First-principles data

initially bare tetragonal SrTiO3(001), SrO-ended, after replacing 9.9 O per nm² by S, reaction O(surface) + 1/2 S2(g) → S(surface) + 1/2 O2(g), cell area 1.21 nm² by r2SCAN+rVV10 (remark: not checked against measurements; the slab may be too thin; this coverage is unstable against its neighbours, or a lower structure was missed) => mean ΔE_rxn from zero up to this coverage 1.83 eV
vanadium (V) [Im3̄m, no. 229], cleavage on the (110) plane, split where the atomic layer spacing is 2.11 Å by DFT (r2SCAN) (remark: not checked against measurements; r2SCAN probably overstates the clean faces' magnetism) => relaxed W_sep (1×1 cell, total for the two surfaces) 5.26 J/m2, rigid decohesion energy (sum over both surfaces, no relaxation) 5.35 J/m2, maximum traction under rigid separation 30.9 GPa, critical opening δc at peak cohesive stress 0.8 Å, ideal work of separation per severed bond (no relaxation) 0.53 eV
amorphous In-Ga-Zn-O (In:Ga:Zn = 1:4:1), Zn atom (with a share of the trapped electrons; neighbours O at 2.00, 2.00, 2.23 and 2.39 Å; nearest metal Ga at 2.33 Å; 2.39 Å from the defect) at interstitial H (charge -1; as a hydroxyl; nearest metals Zn at 2.4 Å, Ga at 2.5 Å, Zn at 2.6 Å, Ga at 2.6 Å and In at 3.1 Å) by HSE06 ΔSCF on r2SCAN geometries (remark: not checked against measurements; a learned potential made the glass; metals trap two of the electrons, and in HSE06 such forms are almost never as stable as charge +1; includes a lasting rearrangement of the glass; without the cell's charged background, about 0.2 eV higher per unit of positive charge) => ΔBE(Zn 2p) relative to the Zn mean in the defect-free film -0.15 eV
Sc/Cl co-substituted tetragonal Hf₀.₅Zr₀.₅O₂ of space group P42/nmc, with Sc on 6.25% of cation sites and Cl on 3.12% of anion sites, stress-free, Hf₁₅Zr₁₅Sc₂O₆₂Cl₂ SQS supercell, one configuration by r2SCAN+rVV10 (remark: the tetragonal cell is distorted, and is tetragonal only on average) => mean qB(Sc) 2.09 e, mean qB(Hf) 2.72 e, mean qB(Zr) 2.69 e, mean qB(O) -1.35 e, mean qB(Cl) -0.70 e